According to harmonic transition-state theory on rev-vdW-DF2, the reaction Rh(acac)(cod)* → Rh(CH3C(O)CHC(CH2)O)(cod)* + H* on Rh(111) precovered with 0.6 acac per nm² (1.57 nm² cell, acac: acetylacetonate, cod: 1,5-cyclooctadiene) (remark: this method missed its lab check on clean surfaces' barriers; any barrier to entering the layer is left out; may be too fast, as any rise to the separated fragments isn't counted) has a log10 of the reactive sticking coefficient at 300 °C, neglecting site blocking by the layer of 0.0. According to harmonic transition-state theory on RPBE//rev-vdW-DF2, the dissociation of adsorbed NH3 into adsorbed NH2 and H on Mo(110) with 1.1 preadsorbed ethylbenzene molecules per nm² (1.75 nm² cell, PhEt: ethylbenzene) (remark: any barrier to entering the layer is left out) has a log10 of the reactive sticking coefficient at 300 °C, neglecting site blocking by the layer of -5.4. According to harmonic transition-state theory on RPBE//rev-vdW-DF2, bond scission in SiCl2I2* yielding SiClI2* + Cl* on hexagonal MoSi2(10-11) terminated by Si atoms (remark: an earlier saddle may be higher) has a log₁₀ of the surface reaction probability per collision from the gas phase at 300 °C of -14.2. At the harmonic transition-state theory on r2SCAN+rVV10//rev-vdW-DF2 level, the reaction Ru(EtCp)2* → Ru(cyclo[C(CHCH3)CHCHCHCH])(EtCp)* + H* on Ru(0001) precovered with 7.5 NH per nm² (lateral cell area: 1.59 nm²) (remark: the same calculation in rev-vdW-DF2 missed its lab check on clean surfaces' barriers; any barrier to entering the layer is left out; may be too fast, as any rise to the separated fragments isn't counted) shows a log10 of the reactive sticking coefficient at 300 °C, neglecting site blocking by the layer of -1.5. At the harmonic transition-state theory on r2SCAN+rVV10//rev-vdW-DF2 level, the reaction TaCp(CO)4* → TaCp(CO)3* + CO* on Si-terminated TaSi2(10-12) (remark: the same calculation in rev-vdW-DF2 missed its lab check on barriers; no saddle, and the path may rise further) shows a log₁₀ of the surface reaction probability per collision from the gas phase at 300 °C of 0.0. According to harmonic transition-state theory on r2SCAN+rVV10//rev-vdW-DF2, the reaction Cu(dmap)2* → Cu(CH3N(CH3)CH2CH(CH2)O)(dmap)* + H* on Al-terminated θ-CuAl2(001) precovered with 15.9 Al per nm² (1.83 nm² cell, dmap: 1-dimethylamino-2-propoxide) (remark: the same calculation in rev-vdW-DF2 missed its lab check on clean surfaces' barriers; the surface itself rearranges; only an estimate, as no saddle converged; may be too fast, as any rise to the separated fragments isn't counted) has a log₁₀ of the surface reaction probability per collision from the gas phase at 300 °C of 0.0. According to harmonic transition-state theory on RPBE//rev-vdW-DF2, Ir(211): SiH3OC(CH3)(CHC(CH3)(O))* -> SiH2OC(CH3)(CHC(CH3)(O))* + H* (remark: it probably has a faster way to split; the saddle is mainly another motion than the bond's breaking) has a log₁₀ of the surface reaction probability per collision from the gas phase at 300 °C of -1.1. According to harmonic transition-state theory on rev-vdW-DF2, the elementary step AlH(CH3)2* → Al(CH3)2* + H* on NiAl(110) (Al/Ni termination, CO precoverage 8.5 nm⁻²) (lateral cell area: 0.94 nm²) (remark: this method missed its lab check on clean surfaces' barriers; any barrier to entering the layer is left out) has a log10 of the reactive sticking coefficient at 300 °C, neglecting site blocking by the layer of -1.2.